Calculated properties

barium yttrium selenide BaY₂Se₄ (Pnma) by DFT (r2SCAN) => calculated direct band gap 1.80 eV
Bi₂O₂Se (bismuth oxyselenide) (I4/mmm) by hybrid DFT (HSE06) => calculated direct band gap 2.19 eV, calculated fundamental gap including spin–orbit effects 0.87 eV, ρ_calc 9.55 g/cm^3, formation energy ΔE_cp relative to the most competing phases -29 meV atom⁻¹
MgSn(BO₃)₂ (R-3) by hybrid DFT (HSE06) => calculated direct band gap 5.93 eV
rubidium indium tungsten oxide RbInW₂O₈ (P-3m1) by hybrid DFT (HSE06) => calculated direct band gap 6.43 eV, calculated fundamental gap including spin–orbit effects 6.33 eV, ρ_calc 4.94 g/cm^3, formation energy ΔE_cp relative to the most competing phases -18 meV atom⁻¹
zinc beryllium telluride ZnBe₂Te₃ (Cc) by r²SCAN+rVV10 => calculated direct band gap 2.69 eV
SnWO₄ (tin(II) tungstate) (Pnna) by hybrid DFT (HSE06) => calculated direct band gap 1.99 eV, calculated fundamental gap including spin–orbit effects 1.89 eV; vs experiment: band gap 1.7 eV (α (orthorhombic), indirect, approximate); SnWO4 (β, P213): optical gap 2.91 eV (powder, microcubes)
CdSnGeSbP (P1) by hybrid DFT (HSE06) => calculated direct band gap 0.32 eV, ρ_calc 5.79 g/cm^3, formation energy ΔE_cp relative to the most competing phases 144 meV atom⁻¹
B1 lead monoselenide by HSE06+D3 => calculated direct band gap 0.57 eV, ρ_calc 8.52 g/cm^3, formation energy ΔE_cp relative to the most competing phases -313 meV atom⁻¹; vs experiment: smallest direct gap 0.29 eV (rocksalt, 300 K), density 8.15 g/cm³ (300 K)
yttrium indium oxide Y₄In₄O₁₁ (P1) by hybrid DFT (HSE06) => calculated direct band gap 2.62 eV, calculated fundamental gap including spin–orbit effects 2.40 eV
Y₃SbO₇ (Cmcm) by hybrid DFT (HSE06) => calculated direct band gap 5.13 eV, calculated fundamental gap including spin–orbit effects 4.86 eV
DyO(NO₃) (Aem2) by hybrid DFT (HSE06) (remark: 4f levels left out) => calculated direct band gap 5.17 eV, calculated fundamental gap including spin–orbit effects 5.00 eV
BaBPO5 (P3221) by hybrid DFT (HSE06) => calculated direct band gap 7.60 eV